When TlHgInBr3Cl3 [P1] is calculated with SevenNet-l3i5 (machine-learned potential), the bulk modulus is 9 GPa.